First-principles data

When Zn2SnSiAs4 [I-42m] is calculated with r²SCAN + SOC (remark: The undoped crystal's own electrons and holes change the coefficient by 10 μV/K or more up to 10¹⁹ per cm³ at 600 K and up to 10¹⁹ at 900 K, and the second set's often at heavier doping and lower temperature too. Those values, of which some even have their sign reversed, hang on the gap, and on giving electrons and holes the same relaxation time. r2SCAN usually makes a gap too narrow. HSE06 gives these bands a gap of 0.69 eV), the Seebeck coefficient S of the undoped material at 300 K is -255 uV/K, the Seebeck coefficient S of the undoped material at 600 K is -159 uV/K and the Seebeck coefficient S of the undoped material at 900 K is -109 uV/K. We ran r2SCAN meta-GGA on MgZr(BO₃)₂ [R3̄, #148] (600 K) and found that its κph ∥ a is 5.0 W/(m K), its phonon thermal conductivity along b is 5.0 W/(m K) and its lattice thermal conductivity κl in the c direction is 3.9 W/(m K). When silver gallium tin telluride (AgGaSnTe₄) [I4̄, #82] is calculated with r²SCAN + SOC (remark: The undoped crystal's own electrons and holes change the coefficient by 10 μV/K or more up to 10¹⁹ per cm³ at 900 K, and the second set's often at heavier doping and lower temperature too. Those values hang on the gap, and on giving electrons and holes the same relaxation time. r2SCAN usually makes a gap too narrow. HSE06 gives these bands a gap of 0.96 eV), the undoped conductivity σ divided by scattering time τ at 300 K is 7.8e-06 ×10¹⁸ per Ω m s, the undoped conductivity σ divided by scattering time τ at 600 K is 0.0071 ×10¹⁸ per Ω m s and the undoped conductivity σ divided by scattering time τ at 900 K is 0.10 ×10¹⁸ per Ω m s. When manganese chromium vanadium sulfide (MnCrVS₄) [Cm, #8] (300 K) is calculated with r2SCAN meta-GGA, the ω at 50% κph accumulation (100 nm grains) is 79 cm⁻¹ and the ω at 90% κph accumulation (100 nm grains) is 165 cm⁻¹.